Calculated properties

Calculations on the (112) surface of SrRh4Ge6 (space group I-42m) with r²SCAN (remark: on the SrGe side of (112), O next to Rh and Sr, H to Rh) yield a r2SCAN energy of H2O fragments coadsorbed on neighboring sites of -1.39 eV.